Computed values

Task: estimate the r²SCAN result for LiO4Sc3 (No. 139).
Answer: spin polarisation of the current, negative for the minority spin 0.0 %, lowest plasma frequency of any direction 3.73 eV, highest plasma frequency of any direction 5.67 eV, resistivity times mean free path 11.9 10⁻¹⁶ Ω m², resistivity times mean free path, along the best axis 9.9 10⁻¹⁶ Ω m² and resistivity times mean free path, along the worst axis 20.2 10⁻¹⁶ Ω m²

Q: What does r²SCAN+rVV10 give for BaSb3 (No. 221)?
A: The spin polarisation of the current, negative for the minority spin is 0.0 %.

Task: estimate the r²SCAN result for Ta2Mo (P-3m1).
Answer: spin polarisation of the current, negative for the minority spin 0.0 %, lowest plasma frequency of any direction 6.06 eV, highest plasma frequency of any direction 6.44 eV, mean product of resistivity and mean free path 7.2 10⁻¹⁶ Ω m², resistivity times mean free path, along the best axis 6.8 10⁻¹⁶ Ω m² and resistivity times mean free path, along the worst axis 8.0 10⁻¹⁶ Ω m²

Q: What does r²SCAN give for AsFeNi (No. 189)?
A: The spin polarisation of the current, negative for the minority spin is 37 %, the lowest plasma frequency of any direction is 2.14 eV, the highest plasma frequency of any direction is 2.29 eV, the resistivity times mean free path is 28.5 10⁻¹⁶ Ω m², the resistivity times mean free path, along the best axis is 24.7 10⁻¹⁶ Ω m² and the resistivity times mean free path, along the worst axis is 30.9 10⁻¹⁶ Ω m².